Computed values

Formula; Space group; System; observed; Method; Remark; Surface formation energy [J/m2]
zinc-blende GaAs; F-43m; (331) surface; GaAs (zinc-blende, F-43m): surface energy 0.86 J/m² ((110) face); r2SCAN meta-GGA; may be polar; 0.98
TiCaO3; R3c, #161; (10-14) slab; -; r2SCAN meta-GGA; -; 1.33
GeSe; P63mc; (20-21) surface; -; r2SCAN meta-GGA; may be polar; 0.30
Zr4N5; C2/m, #12; (101) slab; -; DFT (PBEsol); -; 1.39
LuAgZn2Te4; R3m; (11-20) surface; -; r2SCAN+rVV10; -; 0.52
Ge2Te3; R-3m, #166; (11-26) slab; -; DFT (PBEsol); -; 0.34
ordered Cd0.5Zn0.5Sb0.5As0.5; P2_1/c, #14; (110) slab; -; r2SCAN meta-GGA; perhaps lowered by a distortion; 0.45
Al3FeN4; P-43m, #215; (111) slab; -; r2SCAN meta-GGA; may be polar; 2.53
PbGe5O12; P2; (231) surface; -; r2SCAN meta-GGA; -; 1.12
Pt2Ga3; P-3m1; (11-20) surface; -; r2SCAN meta-GGA; -; 1.07
Mo2VTi2C4; P-3m1, #164; (10-14) slab; -; DFT (PBEsol); -; 2.17
Hg3Te2I2; I2_13, #199; (301) slab; -; r2SCAN+rVV10; -; 0.30
Zn2TeS; Pna21; (110) surface; -; r2SCAN meta-GGA; -; 0.33
MgAlSbTe; Pna21; (100) surface; -; r2SCAN meta-GGA; -; 0.38
Mo3Ca2O8; P6_3mc, #186; (10-10) slab; -; r2SCAN meta-GGA; -; 1.61
(S6)(As4O6); R-3m; (21-34) surface; -; r2SCAN+rVV10; -; 0.17
ordered BeSiAs1.5P0.5; C2, #5; (001) slab; -; r2SCAN meta-GGA; -; 1.09
Zn5(NH3)2(NO3)2(OH)8; C2/m; (100) surface; -; r2SCAN+rVV10; -; 0.38
AgLaCaSeS2; Imm2, #44; (010) slab; -; r2SCAN meta-GGA; -; 0.51
RuP4; P2_1/c, #14; (121) slab; -; r2SCAN meta-GGA; -; 1.17
Sr14Ge11N6; Pmmn, #59; (012) slab; -; r2SCAN+rVV10; -; 0.88
Be6Ni2Si; I4_1/amd, #141; (101) slab, treated as non-magnetic; -; r2SCAN meta-GGA; -; 2.07
HfEr2S5; C2/m, #12; (001) slab, alt. termination; -; r2SCAN+rVV10; may be polar; 0.90
BeSiS3; Pmna, #53; (010) slab; -; r2SCAN meta-GGA; -; 0.35